According to HISS, a carbon divacancy in 4H-SiC [P6_3mc] (kk configuration on C sites, total magnetic moment 1 μ_B for q = +1 and 0 μ_B for q = 0) (remark: this method missed its lab check) has an ε(+1/0) − Ev of 2.02 eV and an Ec − ε(+1/0) of 1.66 eV.